When a Mg4CuGa(001) slab (C2/c, monoclinic) (7.2 Å thick layer) is calculated with SG4, the electron work function is 3.63 eV.
When a (110) film of Hf3RhCu2 (about 9 Å thick ({110} on the underlying cubic axes)) is calculated with r²SCAN, the electron work function is 4.03 eV.
We ran GGA-PBEsol on the (110) surface of Tl2RuCl2Br4 (C2/m) (11.3 Å film) and found that its electron work function is 5.84 eV.
When an Ir3Si2(11-20) slab (P-3m1, trigonal) (6.0 Å thick layer) is calculated with r2SCAN+SOC, the electron work function is 5.08 eV.
We ran HSE06 on a neutral Te vacancy (site 1 of 3) in a sheet of PtPdTe3Se (24-atom cell) (remark: doubtful) and found that its electron work function is 5.52 eV.
When a (0001) film of VSn2 (thickness ≈ 7 Å, Al substituted for the outermost Sn) is calculated with r²SCAN (remark: doubtful), the electron work function is 4.35 eV.
When a TaNb4(001) slab (I4/m, tetragonal) (6.5 Å thick layer) is calculated with r2SCAN+D3(BJ)-ATM, the electron work function is 3.57 eV.
We ran SCAN+rVV10 on a (110) film of CrIr4 (roughly 8 Å in thickness, a {210} face of the cubic parent, outermost iridium substituted with nickel) (remark: doubtful) and found that its electron work function is 4.99 eV.